Calculated properties

## interstitial O near the interface of HfO2/SiO2 on Si(001) (model 2), 3.2 Å into the amorphous HfO2 from interface 3, the second interface of SiO2 with HfO2, bonded to 1 Hf + 1 Si at charge -2, Fermi level at the VBM of Si, against O2 molecules
r2SCAN results
remark: one site in one model; includes a wider rearrangement of the stack; the defect moves or rebonds away from this site; not checked against measurements
formation energy (charge -2): -2.99 eV

## W vacancy near the amorphous HfO<sub>2</sub>/monolayer WSe<sub>2</sub> interface, 3.2 Å into the monolayer WSe2 from interface 2, at a site bonded to 6 Se, Fermi level at the VBM of monolayer WSe2, against bcc W
HSE06+D3(BJ) results
remark: one site in one model; the carrier is trapped on other atoms nearby; a hybrid's energy for a metal is a doubtful reference; not checked against measurements
formation energy (charge -1): 6.15 eV

## interstitial O near the interface of monoclinic HfO2(001) on amorphous SiO2, 5.4 Å into the amorphous SiO2 from interface 2, bonded to 2 Si at charge 0, bonded to 2 Si at charge -2, Fermi level at the VBM of monoclinic HfO2, against O2 molecules
r2SCAN results
remark: one site in one model; the defect moves or rebonds away from this site; not checked against measurements
formation energy (charge 0): 1.88 eV
formation energy (charge -1): 3.49 eV

## O vacancy near the interface of SiO2 on Si3N4 (model 2), 0.6 Å deep in a-SiO<sub>2</sub> from interface 1, bonded to 2 Si, for E<sub>F</sub> at the valence band edge of a-Si<sub>3</sub>N<sub>4</sub> and O<sub>2</sub> molecules as the reservoir
HSE06 results
remark: one site in one model; not checked against measurements
formation energy (charge +2): 4.10 eV
formation energy (charge +1): 4.93 eV
formation energy (charge 0): 5.57 eV
formation energy (charge -1): 8.98 eV
formation energy (charge -2): 13.63 eV

## Ru(CH3NC(CH3)NCH2)(Me-amd) adsorbed on Al/Ru-terminated RuAl(110), Me-amd: N,N'-dimethylacetamidinate
RPBE//rev-vdW-DF2 results
remark: the same calculation in rev-vdW-DF2 missed its lab check
formation energy (against Ru(s), CH4(g), NH3(g) and H2(g)): 11.32 eV

## Si* on Rh(211) with 3.7 pre-adsorbed Si* per nm², surface cell area 1.07 nm²
optB88-vdW//rev-vdW-DF2 results
remark: the same calculation in rev-vdW-DF2 missed its lab check on clean surfaces
formation energy (against SiH4(g) and H2(g)): -1.58 eV
change in adsorption energy from the clean surface (positive if weaker): 0.71 eV

## O_i defect in amorphous In-Ga-Zn oxide, cation ratio In:Ga:Zn = 1:2:1, at a site where it rests at charge 0 as a peroxide ion, with O bonded to In at 2.11 Å, In at 2.21 Å, and O bonded to Zn at 2.03 Å, Zn at 2.21 Å, In at 2.25 Å, Fermi level at the conduction band minimum, against ½O2
HISS results
remark: a learned potential made the glass; not checked against measurements, and a related check on crystals missed; a single hole may be bound too weakly; one site in one model
formation energy (charge -1): 0.09 eV

## cyclo[C(CH<sub>3</sub>)CH<sub>2</sub>CH<sub>2</sub>CHCH] species on the Al-terminated (110) face of D0₂₃-ZrAl<sub>3</sub>
rev-vdW-DF2 results
remark: this method missed its lab check
formation energy (against CH4(g) and H2(g)): 4.72 eV

## oxygen vacancy (V_O) close to the interface between amorphous ZrO<sub>2</sub> and amorphous SiO<sub>2</sub>, site with 1 Si and 2 Zr neighbors in amorphous ZrO<sub>2</sub>, 0.6 Å away from interface 2, electron chemical potential at the a-ZrO<sub>2</sub> VBM, with respect to O<sub>2</sub> molecules
HSE06 results
remark: one site in one model; includes a wider rearrangement of the stack; not checked against measurements
formation energy (charge 0): 6.10 eV
formation energy (charge -2): 15.80 eV

## CH<sub>2</sub>OH on I-precovered Mo(321) (6.3 I/nm²), surface cell area 1.11 nm²
RPBE//rev-vdW-DF2 results
remark: the same calculation in rev-vdW-DF2 missed its lab check on clean surfaces
formation energy (against CH4(g), H2O(g) and H2(g)): 2.04 eV
change in adsorption energy from the clean surface (positive if weaker): 1.06 eV

## fluorine incorporated in place of oxygen in an amorphous In-Zn-O network (In-to-Zn ratio of 1 to 3), substituting for O that had Zn neighbors at 1.95, 1.99 and 2.04 Å and one In at 2.08 Å, Fermi energy at the conduction band edge, with respect to ½F<sub>2</sub> and ½O<sub>2</sub>
DD-PBE0 results
remark: a learned potential made the glass; not checked against measurements; one site in one model; may include the glass's own relaxation; includes a lasting rearrangement of the glass
formation energy (charge +1): -1.32 eV

## an O vacancy near the interface of amorphous Al2O3 on ZnO(11-20), 3.1 Å into the amorphous Al2O3 from interface 1, at a site bonded to 4 Al, Fermi level at the VBM of ZnO, against O2 molecules
r2SCAN results
remark: one site in one model; a lower structure may be missing; not checked against measurements
formation energy (charge +2): 0.20 eV